Simulation summary

Formula, Symmetry, Case, Theory, Substitutional energy [eV]
Y₃Al₄Ge₂, P31m, "antimony substitutional on germanium (Sb_Ge), 1 in 6", PBEsol, 0.3